DFT results

At the r²SCAN+rVV10 level, triclinic C₁₃H₁₇ClN₂O₃S in P1̄ shows a number of 2p electrons per carbon atom in filled states of 2.6, an occupied C 2p band center relative to the valence band maximum of -5.85 eV, a number of 1s electrons per hydrogen atom in filled states of 0.6, an occupied H 1s band center relative to the valence band maximum of -6.21 eV, a number of 2p electrons per oxygen atom in filled states of 4.3 and an occupied O 2p band center relative to the valence band maximum of -4.84 eV.
At the r²SCAN level, orthorhombic NH₄BePO₄ in Pna2₁ shows a mh* along a of 2.3 m0, a b-axis hole mass mh,b of 3.6 m0 and a hole effective mass along the c axis of 17 m0.
According to r²SCAN+rVV10, monoclinic SrCsSbSe₄ in P2₁/m has a number of 5p electrons per cesium atom in filled states of 6.0, an occupied Cs 5p band center relative to the valence band maximum of -7.78 eV, a number of 5s electrons per antimony atom in filled states of 1.4, an occupied Sb 5s band center relative to the valence band maximum of -10.27 eV, a number of 5p electrons per antimony atom in filled states of 2.7 and a number of 4p electrons per selenium atom in filled states of 4.8.
According to r²SCAN, cubic IrLiCs₂F₆ in Fm3̄m has a shortest Ir–F bond length of 2.04 Å, a shortest Li–F bond length of 2.25 Å and a shortest Cs–F bond length of 3.03 Å.
At the r²SCAN level, monoclinic Sc₃Te₂S₂ in C2/m shows a g(EF) of 0.30 per eV per atom.
According to r²SCAN, orthorhombic Ga₂ZnBa₂ in Immm has a K0 of 32 GPa.
At the r²SCAN+rVV10 level, C16H26B2N2O8 in P1 shows a formation energy of -0.5 eV per atom.
According to r²SCAN+rVV10, tetragonal Cs₂SeBr₄Cl₂ in I4/mmm has a shortest Se–Cl bond length of 2.43 Å, a shortest Se–Br bond length of 2.59 Å and a shortest Cs–Cl bond length of 3.71 Å.
At the r²SCAN+rVV10 level, orthorhombic YbCeSe₃ in Cmcm shows a resistivity × MFP, worst axis of 192 ×10⁻¹⁶ Ω m².
According to r²SCAN with spin–orbit coupling, monoclinic C₄H₄Li₂O₆ in P2₁/c has a magnitude of the valence-band spin splitting of 0.00 meV, a linear spin-splitting coefficient for holes of 0.00 eV Å, an energy separation of the spin-split conduction bands of 0.00 meV and a spin-splitting strength α in the conduction band of 0.00 eV Å.
According to r²SCAN with spin–orbit coupling, orthorhombic ReCsCl₄ in Ama2 has a magnitude of the valence-band spin splitting of 3 meV and an energy separation of the spin-split conduction bands of 0.00 meV.
According to r²SCAN, hexagonal PdLi in P6̄m2 has an absolute value of the nuclear quadrupole coupling constant of palladium of 189 MHz and a frequency of the uppermost Pd NQR line of 56.6 MHz.
According to r²SCAN+rVV10, triclinic Tm₂Te₅O₁₃ in P1̄ (remark: 4f levels left out) has a convex hull distance ΔE_hull of 3 meV atom⁻¹, a ρ_calc of 6.70 g/cm3 and a DFT+SOC formation energy of -1.928 eV per atom.
According to r²SCAN, hexagonal NdO₃H₃ (remark: 4f levels left out) has a convex hull distance ΔE_hull of 0.0 meV atom⁻¹ and a ρ_calc of 4.84 g/cm3. Experimentally, it has a density of 4.95 g/cm³.
At the r²SCAN level, Sr3NiGa3 in C2/m (remark: metallic, and in good metals electrons carry most of the heat) shows a bulk-to-shear modulus ratio of 2.31, a compressional wave velocity of 3.50 km/s, a transverse sound velocity of 1.83 km/s, an average elastic wave velocity vm of 2.05 km/s, a θD of 204 K and a minimum lattice thermal conductivity of 0.45 W m-1 K-1.
According to r²SCAN, tetragonal Sn₃Mg₅K₂ in I4/mmm has a CIE L* of 80, a redness (a*) of -3, a CIE 1976 b* coordinate of 0.00 and a C*ab of 3.
At the r²SCAN level, Hf2Ir5Ge in Pbam shows a number of 4p electrons per germanium atom in filled states of 2.9 and a Ge 4p-band center vs. EF (occupied states) of -4.95 eV.
According to r²SCAN, Li4Hf3S8 in R-3m has a volume per atom of 20 Å3/atom.
At the r²SCAN+U level, triclinic CuLi₄P₆O₁₈ in P1 shows a shortest P–O bond length of 1.46 Å, a shortest Li–O bond length of 1.80 Å and a shortest Cu–O bond length of 1.90 Å.
At the r²SCAN+rVV10 level, triclinic C₂₆H₂₈N₆O₄S₂ in P1̄ shows an effective mass mn* for electrons 2° away from [101̄] of 6.8 m0 and an effective mass mn* for electrons 20° away from [101] of 10 m0.
At the r²SCAN level, Ru-99 Moessbauer spectrometry of monoclinic HgRu₂Ce₆ in C2/m shows an isomer shift (IS) at the Ru site relative to Ru metal of -0.06 mm/s, a ruthenium nuclear quadrupole coupling e²Qq of 1.50 mm/s, an EFG tensor eigenvalue Vzz for Ru of 19.3 ×10²¹ V/m² and a ruthenium electric field gradient (EFG) asymmetry parameter of 0.14.
At the r²SCAN+rVV10 level, monoclinic Y₂Ce₂CI₅ in C2/m shows a volume per atom of 32 Å3/atom.
At the r²SCAN level, Pd9In2Sb in P4/mmm (remark: metallic, and in good metals electrons carry most of the heat) shows a bulk-to-shear modulus ratio of 3.45, a compressional wave velocity of 4.46 km/s, a transverse sound velocity of 2.04 km/s, an average elastic wave velocity vm of 2.30 km/s, a θD of 271 K and a minimum lattice thermal conductivity of 0.75 W m-1 K-1.
According to r²SCAN, monoclinic PaCu₂Na₂Se₄ in C2/m has a formation energy of -1.1 eV per atom.
At the r²SCAN level, orthorhombic InNa₂ in C222₁ shows a mean Bader effective charge QB of Na of 0.72 e and a mean Bader effective charge QB of In of -1.45 e.
At the HSE06 level, orthorhombic NbTiLa₂N₅ in Cmc2₁ shows a computed VBM–CBM gap of 1.1 eV.
At the r²SCAN level, MgAu4Al in C2/m shows a K0 of 125 GPa.
According to r²SCAN, orthorhombic AgHf₂N in Cmcm has a shortest Hf–N bond length of 2.21 Å and a distance between nearest silver atoms of 2.72 Å.
According to r²SCAN, monoclinic ZnAu₃Cu₆ in P2₁/m has a formation energy of -0.1 eV per atom.
At the r²SCAN level, orthorhombic Ag₂Y₃Si₃ in Cmcm shows an EFG tensor eigenvalue Vzz for Ag of -3.33 ×10²¹ V/m² and a silver electric field gradient (EFG) asymmetry parameter of 0.17.
According to r²SCAN, tetragonal NpOSe in P4/nmm has a number of 4p electrons per selenium atom in filled states of 4.3 and a Se 4p-band center vs. EF (occupied states) of -2.26 eV.
At the r²SCAN+U+rVV10 level, monoclinic CrNaK₂Br₆ in P2₁/c shows an average Bader volume of K of 21.5 Å3, an average Bader volume of Na of 9.3 Å3, an average Bader volume of Cr of 10.2 Å3 and an average Bader volume of Br of 37.8 Å3.